## BiSiTe3 (P21/m, #11)
r²SCAN+rVV10 results
D_calc: 6.602 g/cc
mean NN distance: 2.784 Å
lattice parameter a: 7.297 Å
unit cell dimension b: 3.993 Å
c-axis lattice parameter: 10.93 Å
cell angle beta (conventional cell): 101.7 °

## C6Mo2Si3Ta (P3m1, #156)
r2SCAN meta-GGA results
D_calc: 6.215 g/cc
mean NN distance: 1.946 Å
lattice parameter a: 3.139 Å
c-axis lattice parameter: 16.56 Å
average Ta-site bond length (4 nearest neighbors): 2.061 Å

## CoPt3 (P4/nmm)
DFT (PBEsol) results
D_calc: 19.16 g/cc
mean NN distance: 2.618 Å
lattice parameter a: 2.713 Å
c-axis lattice parameter: 15.16 Å
average Co-site bond length (12 nearest neighbors): 2.586 Å

## Ti2MnFe (Pm-3m)
DFT (PBEsol) results
D_calc: 6.839 g/cc
mean NN distance: 2.534 Å
lattice parameter a: 5.854 Å

## Ca2Y3TiO8 (calcium yttrium titanium oxide) (Cm, #8)
r2SCAN meta-GGA results
D_calc: 4.694 g/cc
mean NN distance: 2.173 Å
lattice parameter a: 10.69 Å
unit cell dimension b: 3.237 Å
c-axis lattice parameter: 10.69 Å
cell angle beta (conventional cell): 90.88 °

## YPt2B2 (yttrium platinum boride) (Fddd, #70)
r2SCAN meta-GGA results
D_calc: 10.96 g/cc
mean NN distance: 2.221 Å
lattice parameter a: 6.643 Å
unit cell dimension b: 9.385 Å
c-axis lattice parameter: 9.735 Å
average Pt-site bond length (4 nearest neighbors): 2.136 Å

## TiPt6Ge6 (titanium platinum germanide) (P6/mmm, #191)
r2SCAN meta-GGA results
D_calc: 12.68 g/cc
mean NN distance: 2.568 Å
lattice parameter a: 5.635 Å
c-axis lattice parameter: 7.879 Å
average Pt-site bond length (10 nearest neighbors): 2.728 Å

## Au4Ag3CdIn (P-1), P-1 order with 67% unlike pairs
DFT (PBEsol) results
D_calc: 14.11 g/cc
mean NN distance: 2.886 Å
lattice parameter a: 5.032 Å
unit cell dimension b: 7.722 Å
c-axis lattice parameter: 8.768 Å

## MnAg10 (C2/m)
DFT (PBEsol) results
D_calc: 10.41 g/cc
mean NN distance: 2.834 Å
lattice parameter a: 14.60 Å
unit cell dimension b: 4.017 Å
c-axis lattice parameter: 6.401 Å
cell angle beta (conventional cell): 105.4 °

## As4GaIn4P (Imm2, #44)
r2SCAN meta-GGA results
D_calc: 5.340 g/cc
mean NN distance: 2.547 Å
lattice parameter a: 4.220 Å
unit cell dimension b: 21.21 Å
c-axis lattice parameter: 5.973 Å
average Ga-site bond length (4 nearest neighbors): 2.464 Å

## PtSeO4 (Cmcm)
r2SCAN meta-GGA results
D_calc: 7.806 g/cc
mean NN distance: 1.860 Å
lattice parameter a: 6.529 Å
unit cell dimension b: 6.847 Å
average Pt-site bond length (6 nearest neighbors): 2.022 Å

## BeHgZn2Te4 (beryllium mercury zinc telluride) (R3m, #160)
DFT (PBEsol) results
D_calc: 6.300 g/cc
mean NN distance: 2.579 Å
lattice parameter a: 4.283 Å
c-axis lattice parameter: 42.35 Å
average Te-site bond length (4 nearest neighbors): 2.636 Å